Simulation summary

* amorphous phase of In-Ga-Zn-O with 1:1:4 cation stoichiometry, O atom (bonded to 1 Ga and 2 Zn; 3.10 Å from the defect) at an O vacancy (charge 0; the missing O was bonded to 1 In, 1 Ga and 2 Zn; nearest metals Ga at 1.6 Å, Zn at 1.7 Å, In at 2.1 Å, Zn at 2.6 Å and Ga at 3.3 Å): LAK on r²SCAN geometries (remark: such values missed their lab check; a learned potential made the glass) ¹⁷O quadrupolar coupling constant C_Q 5.04 MHz
* amorphous phase of In-Ga-Zn-O with 3:2:1 cation stoichiometry, O atom (bonded to 4 In; 3.15 Å from the defect) at interstitial H (charge -1; as H on metal; nearest metals Ga at 1.5 Å, In at 2.3 Å, Ga at 3.4 Å, Ga at 3.7 Å and Zn at 3.8 Å): LAK on r²SCAN geometries (remark: such values missed their lab check; a learned potential made the glass; usually not the lowest form at this charge; includes a lasting rearrangement of the glass) ¹⁷O quadrupolar coupling constant C_Q -2.49 MHz
* amorphous Ga-Zn oxide (Ga:Zn = 5:1), O atom (bonded to 1 Ga and 2 Zn; 3.96 Å from the defect) at an O vacancy holding one H (charge -1; as H on metal; the missing O was bonded to 3 Ga; nearest metals Ga at 1.6 Å, Ga at 1.7 Å, Ga at 2.1 Å, Ga at 3.2 Å and Ga at 3.6 Å): DFT (r2SCAN) (remark: such values missed their lab check; a learned potential made the glass; metals trap two of the electrons) ¹⁷O quadrupolar coupling constant C_Q 4.98 MHz, electric field gradient asymmetry parameter 0.63
* In-Ga-O in the amorphous phase (In:Ga at. ratio 1:2), O atom (bonded to 3 In and 1 Ga; 3.45 Å from the defect) at interstitial H (charge -1; as a hydroxyl; nearest metals Ga at 2.4 Å, In at 2.8 Å, Ga at 2.9 Å, Ga at 3.1 Å and Ga at 3.4 Å): HSE06 on r²SCAN geometries (remark: such values missed their lab check; a learned potential made the glass; metals trap two of the electrons, and in HSE06 such forms are almost never as stable as charge +1; the sign means little, as η is near 1) ¹⁷O quadrupolar coupling constant C_Q 2.16 MHz
* In-Ga-O in the amorphous phase (In:Ga at. ratio 2:1), O atom (bonded to 2 In and 2 Ga at 1.93 to 2.46 Å), pristine, quenched model 6: HSE06 on r²SCAN geometries (remark: such values missed their lab check; a learned potential made the glass) ¹⁷O quadrupolar coupling constant C_Q -4.50 MHz
* amorphous Ga-Zn oxide (Ga:Zn = 1:1), O atom (bonded to 3 Ga; to 2 Ga and 1 Zn without the defect; 1.54 Å from the defect) at an O vacancy (charge +2; the missing O was bonded to 2 Ga and 1 Zn; nearest metals Ga at 1.7 Å, Ga at 2.0 Å, Zn at 2.3 Å, Ga at 2.6 Å and Ga at 2.7 Å): LAK on r²SCAN geometries (remark: such values missed their lab check; a learned potential made the glass) ¹⁷O quadrupolar coupling constant C_Q 5.01 MHz
* amorphous In-Ga-Zn oxide (In:Ga:Zn = 1:4:1), O atom (bonded to 2 Ga and 1 Zn; 3.03 Å from the defect) at interstitial H (charge +1; as a hydroxyl; nearest metals Ga at 2.3 Å, Ga at 2.4 Å, Zn at 2.5 Å, Zn at 2.6 Å and Ga at 3.1 Å): LAK on r²SCAN geometries (remark: such values missed their lab check; a learned potential made the glass; the sign means little, as η is near 1) ¹⁷O quadrupolar coupling constant C_Q -4.66 MHz
* amorphous phase of In-Ga-Zn-O with 1:3:2 cation stoichiometry, O atom (bonded to 3 Ga; 3.63 Å from the defect) at interstitial H (charge -1; as a hydroxyl; nearest metals Zn at 2.4 Å, Ga at 2.4 Å, In at 2.7 Å, Zn at 2.8 Å and Zn at 2.8 Å): DFT (r2SCAN) (remark: such values missed their lab check; a learned potential made the glass; metals trap two of the electrons, and in HSE06 such forms are almost never as stable as charge +1) ¹⁷O quadrupolar coupling constant C_Q 4.88 MHz, electric field gradient asymmetry parameter 0.62
* amorphous InGaZnO4 (cooled at 3 K/ps), O atom (bonded to 1 Ga and 3 Zn; 3.26 Å from the defect) at an O vacancy with one H 3.6 Å away (charge -1; as H on metal; the missing O was bonded to 2 In and 1 Zn; the metals nearest to the vacant site are Zn at 1.4 Å, Ga at 1.5 Å, In at 2.4 Å, Zn at 2.9 Å and Zn at 3.5 Å): DFT (r2SCAN) (remark: such values missed their lab check; a learned potential made the glass; metals trap two of the electrons, and in HSE06 such forms are almost never as stable as charge +1; the sign means little, as η is near 1) ¹⁷O quadrupolar coupling constant C_Q -2.50 MHz, electric field gradient asymmetry parameter 0.90
* amorphous In-Ga-Zn oxide (In:Ga:Zn = 2:1:3), O atom (bonded to 2 In and 2 Zn at 2.00 to 2.16 Å), defect-free, quenched sample 7: HSE06 on r²SCAN geometries (remark: such values missed their lab check; a learned potential made the glass) ¹⁷O quadrupolar coupling constant C_Q 3.09 MHz
* amorphous phase of In-Ga-Zn-O with 1:2:1 cation stoichiometry, O atom (bonded to 1 In, 1 Ga and 1 Zn; 2.93 Å from the defect) at an O vacancy with one H 2.3 Å away (charge -1; as H on metal; the missing O was bonded to 1 In, 2 Ga and 1 Zn; the metals nearest to the vacant site are Ga at 1.6 Å, In at 1.7 Å, Ga at 2.5 Å, Zn at 2.6 Å and In at 3.7 Å): HSE06 on r²SCAN geometries (remark: such values missed their lab check; a learned potential made the glass; metals trap two of the electrons, and in HSE06 such forms are almost never as stable as charge +1) ¹⁷O quadrupolar coupling constant C_Q 4.32 MHz
* amorphous phase of In-Ga-Zn-O with 2:3:1 cation stoichiometry, O atom (bonded to 1 In and 2 Ga; 2.59 Å from the defect) at an O vacancy holding two H (charge +2; as one H on metal and a hydroxyl; the missing O was bonded to 1 In and 2 Ga; nearest metals Ga at 1.8 Å, In at 2.2 Å, Ga at 2.5 Å, Ga at 3.4 Å and Ga at 3.8 Å): HSE06 on r²SCAN geometries (remark: such values missed their lab check; a learned potential made the glass) ¹⁷O quadrupolar coupling constant C_Q 4.41 MHz
* amorphous Ga2O3, O atom (bonded to 3 Ga at 1.85 Å), defect-free, quenched sample 6: HSE06 on r²SCAN geometries (remark: such values missed their lab check; a learned potential made the glass) ¹⁷O quadrupolar coupling constant C_Q 5.84 MHz
* amorphous Ga-Zn oxide (Ga:Zn = 2:1), O atom (bonded to 3 Ga; 3.09 Å from the defect) at interstitial H (charge +1; as a hydroxyl; nearest metals Ga at 2.3 Å, Zn at 2.5 Å, Zn at 2.5 Å, Ga at 2.9 Å and Ga at 3.1 Å): LAK on r²SCAN geometries (remark: such values missed their lab check; a learned potential made the glass) ¹⁷O quadrupolar coupling constant C_Q 5.72 MHz
* amorphous In-Zn oxide (In:Zn = 1:1), O atom (bonded to 3 In and 1 Zn; 2.84 Å from the defect) at interstitial H (charge -1; as a hydroxyl; nearest metals In at 2.5 Å, In at 2.7 Å, In at 2.8 Å, In at 2.8 Å and In at 3.1 Å): HSE06 on r²SCAN geometries (remark: such values missed their lab check; a learned potential made the glass; it may ionize in a larger cell; metals trap two of the electrons, and in HSE06 such forms are almost never as stable as charge +1; the sign means little, as η is near 1) ¹⁷O quadrupolar coupling constant C_Q -1.32 MHz
* In-Zn-O in the amorphous phase (In:Zn at. ratio 1:3), O atom (bonded to 4 Zn; 3.54 Å from the defect) at an O vacancy with one H 2.5 Å away (charge -1; as H on metal; the missing O was bonded to 1 In and 3 Zn; the metals nearest to the vacant site are Zn at 1.5 Å, Zn at 1.7 Å, In at 2.1 Å, Zn at 2.1 Å and Zn at 3.1 Å): DFT (r2SCAN) (remark: such values missed their lab check; a learned potential made the glass; it may ionize in a larger cell; metals trap two of the electrons, and in HSE06 such forms are almost never as stable as charge +1) ¹⁷O quadrupolar coupling constant C_Q 1.83 MHz, electric field gradient asymmetry parameter 0.48
* In-Zn-O in the amorphous phase (In:Zn at. ratio 1:2), O atom (bonded to 1 In and 3 Zn; 2.61 Å from the defect) at an O vacancy holding one H (charge +1; as H on metal; the missing O was bonded to 1 In and 3 Zn; nearest metals Zn at 1.9 Å, Zn at 2.0 Å, In at 2.3 Å, Zn at 2.6 Å and Zn at 3.4 Å): HSE06 on r²SCAN geometries (remark: such values missed their lab check; a learned potential made the glass) ¹⁷O quadrupolar coupling constant C_Q 1.98 MHz
* In-Ga-O in the amorphous phase (In:Ga at. ratio 3:1), O atom (bonded to 1 In and 2 Ga; 3.26 Å from the defect) at interstitial H (charge -1; as a hydroxyl; nearest metals Ga at 2.7 Å, Ga at 2.7 Å, In at 2.8 Å, In at 2.8 Å and Ga at 3.2 Å): LAK on r²SCAN geometries (remark: such values missed their lab check; a learned potential made the glass; metals trap two of the electrons, and in HSE06 such forms are almost never as stable as charge +1; includes a lasting rearrangement of the glass) ¹⁷O quadrupolar coupling constant C_Q 4.08 MHz
* amorphous phase of In-Ga-Zn-O with 5:1:3 cation stoichiometry, O atom (bonded to 4 In and 1 Zn at 2.17 to 2.51 Å), pristine, quenched model 5: DFT (r2SCAN) (remark: such values missed their lab check; a learned potential made the glass; the sign means little, as η is near 1) ¹⁷O quadrupolar coupling constant C_Q -1.57 MHz, electric field gradient asymmetry parameter 0.99
* amorphous In-Zn oxide (In:Zn = 5:1), O atom (bonded to 3 In; 3.84 Å from the defect) at interstitial H (charge +1; as a hydroxyl; nearest metals In at 2.6 Å, In at 2.7 Å, In at 2.8 Å, In at 2.9 Å and In at 3.0 Å): DFT (r2SCAN) (remark: such values missed their lab check; a learned potential made the glass) ¹⁷O quadrupolar coupling constant C_Q -2.85 MHz, electric field gradient asymmetry parameter 0.57
* In-Ga-O in the amorphous phase (In:Ga at. ratio 1:1), O atom (neighbours Ga at 1.98 Å (which has 5 O), In at 2.15 Å (6 O), In at 2.17 Å (6 O), In at 2.25 Å (5 O); 2.03 Å from the defect) at an O vacancy holding one H (charge +1; as H on metal; the missing O was bonded to 2 In and 2 Ga; nearest metals Ga at 1.6 Å, In at 2.2 Å, In at 2.3 Å, Ga at 2.6 Å and Ga at 3.6 Å): HSE06 on r²SCAN geometries (remark: such values missed their lab check; a learned potential made the glass) ¹⁷O quadrupolar coupling constant C_Q 2.89 MHz, electric field gradient asymmetry parameter 0.78
* In-Ga-O in the amorphous phase (In:Ga at. ratio 1:5), O atom (bonded to 3 Ga at 1.83 to 1.91 Å) (the lower in coupling of 2 such), pristine, quenched model 7: HSE06 on r²SCAN geometries (remark: such values missed their lab check; a learned potential made the glass) ¹⁷O quadrupolar coupling constant C_Q 4.83 MHz
* amorphous Ga-Zn oxide (Ga:Zn = 1:5), O atom (bonded to 4 Zn; 2.89 Å from the defect) at an O vacancy holding two H (charge 0; as two H on metals; the missing O was bonded to 2 Ga and 1 Zn; nearest metals Ga at 1.8 Å, Zn at 2.0 Å, Ga at 2.8 Å, Zn at 3.2 Å and Zn at 3.3 Å): DFT (r2SCAN) (remark: such values missed their lab check; a learned potential made the glass; includes a lasting rearrangement of the glass; the sign means little, as η is near 1) ¹⁷O quadrupolar coupling constant C_Q 1.10 MHz, electric field gradient asymmetry parameter 0.94
* amorphous In-Ga-Zn oxide (In:Ga:Zn = 1:1:2), O atom (bonded to 3 In and 1 Zn; 3.77 Å from the defect) at interstitial H (charge -1; as a hydroxyl; nearest metals Zn at 2.5 Å, Zn at 2.6 Å, Zn at 2.6 Å, Zn at 2.6 Å and In at 2.7 Å): HSE06 on r²SCAN geometries (remark: such values missed their lab check; a learned potential made the glass; it may ionize in a larger cell; metals trap two of the electrons, and in HSE06 such forms are almost never as stable as charge +1; includes a lasting rearrangement of the glass) ¹⁷O quadrupolar coupling constant C_Q 1.92 MHz